According to r2SCAN+rVV10, amorphous Zr86Sc8Hf6 oxynitride with 13% N (remark: a learned potential made the glass) has a density of 5.696 g/cm³, a Young's modulus of 134.874 GPa, a mean coordination of the cations of 6.289, a mean bond length of 2.134 Å and a formation energy of -3.390 eV/atom.
At the r2SCAN+rVV10 level, amorphous Si51Sr30Zr19 oxynitride with 19% N (remark: a learned potential made the glass) shows a density of 3.76 g/cm³.
At the r2SCAN+rVV10 level, amorphous Ta60Ba40 oxide (remark: a learned potential made the glass) shows a density of 6.715 g/cm³, a Young's modulus of 58.169 GPa, a mean coordination of the cations of 6.395, a mean bond length of 2.360 Å and a formation energy of -3.201 eV/atom.
At the r2SCAN+rVV10 level, In–Ga–Al–O glass (23.6 at.% In, 8.8 at.% Ga, 7.6 at.% Al and 60 at.% O) (remark: a learned potential made the glass) shows a density of 5.88 g/cm³.
According to r2SCAN+rVV10, Ta–Ti–La–Nb–O glass (15.5 at.% Ta, 7.4 at.% Ti, 4.6 at.% La, 3.4 at.% Nb and 69 at.% O) (remark: a learned potential made the glass) has a density of 6.37 g/cm³.
According to r2SCAN+rVV10, Ta–Si–Zn–O glass (24.1 at.% Ta, 3.6 at.% Si, 2.4 at.% Zn and 69.9 at.% O) (remark: a learned potential made the glass) has a density of 6.875 g/cm³, a Young's modulus of 94.958 GPa, a mean coordination of the cations of 5.328, a mean bond length of 1.926 Å and a formation energy of -2.950 eV/atom.
At the r2SCAN+rVV10 level, Hf–Ti–Sc–O glass (25.1 at.% Hf, 5.1 at.% Ti, 3.7 at.% Sc and 66 at.% O) (remark: a learned potential made the glass) shows a density of 8.23 g/cm³.
At the r2SCAN+rVV10 level, GeSiSeS glass (atomic ratio Ge:Si:Se:S = 19:28:40:13) (remark: a learned potential made the glass) shows a density of 3.49 g/cm³.
According to r2SCAN+rVV10, amorphous In42Zn35Ga23 oxide (remark: a learned potential made the glass) has a density of 6.18 g/cm³.
According to r2SCAN+rVV10, GeSbS glass (atomic ratio Ge:Sb:S = 5:58:37) (remark: a learned potential made the glass) has a density of 4.92 g/cm³.
According to r2SCAN+rVV10, La–Ti–Ta–O glass (14.2 at.% La, 13.8 at.% Ti, 6.6 at.% Ta and 65.4 at.% O) (remark: a learned potential made the glass) has a density of 5.896 g/cm³, a Young's modulus of 96.720 GPa, a mean coordination of the cations of 6.424, a mean bond length of 2.227 Å and a formation energy of -3.500 eV/atom.
At the r2SCAN+rVV10 level, Si–B–Al–O glass (13.8 at.% Si, 12.3 at.% B, 11.2 at.% Al and 62.8 at.% O) (remark: a learned potential made the glass) shows a density of 2.309 g/cm³, a Young's modulus of 57.900 GPa, a mean coordination of the cations of 3.728, a mean bond length of 1.601 Å and a formation energy of -2.862 eV/atom.
At the r2SCAN+rVV10 level, amorphous Ti80Bi20 oxide (remark: a learned potential made the glass) shows a density of 5.17 g/cm³.
According to DFT (r2SCAN), FeCoNiP glass (atomic ratio Fe:Co:Ni:P = 48:22:19:11) (remark: a learned potential made the glass) has a density of 7.82 g/cm³.
According to r2SCAN+rVV10, amorphous Ta93Pb7 oxide (remark: a learned potential made the glass) has a density of 7.397 g/cm³, a Young's modulus of 84.660 GPa, a mean coordination of the cations of 5.572, a mean bond length of 1.998 Å and a formation energy of -2.960 eV/atom.
According to r2SCAN+rVV10, Si–Al–Ba–O–N glass (20.9 at.% Si, 13.4 at.% Al, 3 at.% Ba, 58.3 at.% O and 4.4 at.% N) (remark: a learned potential made the glass) has a density of 2.799 g/cm³, a Young's modulus of 83.141 GPa, a mean coordination of the cations of 4.338, a mean bond length of 1.854 Å and a formation energy of -2.924 eV/atom.